First-principles data

[r2SCAN+rVV10] C30H22N8O2 (P-1): m_e* = 8.90 m_0
[r2SCAN+rVV10] RbTbCdBr6 (P-31c): m_e* = 0.93 m_0
[r2SCAN meta-GGA] scheelite-type NaErW₂O₈ (I4̄, no. 82): m_e* = 2.50 m_0
[r2SCAN+rVV10] triclinic C₁₀H₂₂Cl₆Ga₂Se₂ (P1̄, no. 2): m_e* = 1.40 m_0
[r2SCAN meta-GGA] BaPtV2O8 (C2/m): m_e* = 1.80 m_0
[r2SCAN meta-GGA] tetragonal Cs₃Pb₂F₇ (I4/mmm, no. 139): m_e* = 0.60 m_0
[r2SCAN+U] Na2UTaO6 (P4mm): m_e* = 3.10 m_0
[r2SCAN+U] monoclinic Li₃Mn₂FeO₆ (C2/m, no. 12): m_e* = 3.20 m_0
[r2SCAN meta-GGA] oxyapatite (Ca₁₀O(PO₄)₆): m_e* = 1.10 m_0
[r2SCAN+rVV10] Cs4CaSn3Cl12 (Im-3m): m_e* = 0.38 m_0
[r2SCAN+U+rVV10] Cs2Fe2Br7 (Cm): m_e* = 12.00 m_0
[r2SCAN+rVV10] monoclinic LiH₂PO₂ (C2/m, no. 12): m_e* = 0.96 m_0
[r2SCAN+rVV10] triclinic C₁₆H₁₄N₄O₃S (P1̄, no. 2): m_e* = 6.60 m_0
[r2SCAN+rVV10] rhombohedral Na₄Tb₃YSe₈ (R3̄m, no. 166): m_e* = 0.50 m_0
[r2SCAN meta-GGA] cubic Fr₂AgIrF₆ (Fm3̄m, no. 225): m_e* = 0.82 m_0
[r2SCAN meta-GGA] orthorhombic Sr₂ErGaS₅ (Cmc2₁, no. 36): m_e* = 0.38 m_0